Computed values

crystal, space group, functional, result
cubic CuNiSc2, "Fm-3m, cubic", r²SCAN, nearest neighbours (Sc–Cu) 2.76 Å; nearest neighbours (Sc–Ni) 2.76 Å
Cs2LiCu3F12, R-3m, r²SCAN, nearest neighbours (Cu–F) 1.84 Å; nearest neighbours (Li–F) 2.03 Å; nearest neighbours (Cs–F) 3.03 Å